PBE run on Cd3ZnS2Se2 in Pm finished: d_min(Se–first shell) = 2.497 Å, largest Se–ligand distance in the first coordination shell = 2.672 Å